When cubic MgAg2Cd [Fm-3m] is calculated with r2SCAN, the superconducting Tc (mu* = 0.10) is 0.00 K and the superconducting Tc (mu* = 0.16) is 0.00 K.
When tetragonal LaIrP [I41md] is calculated with PBEsol + SOC, the superconducting Tc (mu* = 0.10) is 8.5 K and the superconducting Tc (mu* = 0.16) is 5.4 K.
We ran PBEsol + SOC on tetragonal BaZnIn2Sn [I4mm] and found that its superconducting Tc (mu* = 0.10) is 0.00 K and its superconducting Tc (mu* = 0.16) is 0.00 K.
We ran r2SCAN on hexagonal Zr2SbP [P63/mmc] and found that its superconducting Tc (mu* = 0.10) is 0.00 K and its superconducting Tc (mu* = 0.16) is 0.00 K.
When hexagonal YCuAl [P-62m] is calculated with r2SCAN, the superconducting Tc (mu* = 0.10) is 0.92 K and the superconducting Tc (mu* = 0.16) is 0.15 K.
We ran r2SCAN on cubic Hf3In [Pm-3m] and found that its superconducting Tc (mu* = 0.10) is 0.41 K and its superconducting Tc (mu* = 0.16) is 0.00 K.
We ran PBEsol + SOC on Zr6RuTe2 [P-62m] and found that its superconducting Tc (mu* = 0.10) is 2.8 K and its superconducting Tc (mu* = 0.16) is 1.1 K.
When hexagonal LaPd2Al3 [P6/mmm] is calculated with r2SCAN, the superconducting Tc (mu* = 0.10) is 1.1 K and the superconducting Tc (mu* = 0.16) is 0.21 K.
We ran r2SCAN on hexagonal ScAl3 (scandium trialuminide) [P63/mmc] and found that its superconducting Tc (mu* = 0.10) is 0.00 K and its superconducting Tc (mu* = 0.16) is 0.00 K.
When orthorhombic YSn2 [Cmcm] is calculated with PBEsol + SOC, the superconducting Tc (mu* = 0.10) is 0.63 K and the superconducting Tc (mu* = 0.16) is 0.00 K.
When fluorite-type LuH2 [Fm-3m] is calculated with r2SCAN, the superconducting Tc (mu* = 0.10) is 0.20 K and the superconducting Tc (mu* = 0.16) is 0.00 K.
When hexagonal ThNi2H2 [P6/mmm] is calculated with r2SCAN, the superconducting Tc (mu* = 0.10) is 2.2 K and the superconducting Tc (mu* = 0.16) is 0.76 K.
We ran r2SCAN on orthorhombic Y4GaGe3 [Pmm2] and found that its superconducting Tc (mu* = 0.10) is 0.11 K and its superconducting Tc (mu* = 0.16) is 0.00 K.
When tetragonal RuSn2 [I4/mcm] is calculated with r2SCAN, the superconducting Tc (mu* = 0.10) is 1.3 K and the superconducting Tc (mu* = 0.16) is 0.36 K.
When antiperovskite Sc3InN [Pm-3m] is calculated with r2SCAN, the superconducting Tc (mu* = 0.10) is 0.00 K and the superconducting Tc (mu* = 0.16) is 0.00 K.
When ThCo [Cmcm] is calculated with r2SCAN, the superconducting Tc (mu* = 0.10) is 0.90 K and the superconducting Tc (mu* = 0.16) is 0.22 K.
When hexagonal Ba5Al5Pb [P-6m2] is calculated with r2SCAN, the superconducting Tc (mu* = 0.10) is 0.00 K and the superconducting Tc (mu* = 0.16) is 0.00 K.
We ran PBEsol + SOC on tetragonal La3Ir2B2N3 [I4/mmm] and found that its superconducting Tc (mu* = 0.10) is 0.53 K and its superconducting Tc (mu* = 0.16) is 0.00 K.
We ran r2SCAN on tetragonal La5BiTe4 [I4/mmm] and found that its superconducting Tc (mu* = 0.10) is 0.23 K and its superconducting Tc (mu* = 0.16) is 0.00 K.
When tetragonal Nb4CoP [P4/mcc] is calculated with r2SCAN, the superconducting Tc (mu* = 0.10) is 4.1 K and the superconducting Tc (mu* = 0.16) is 1.6 K.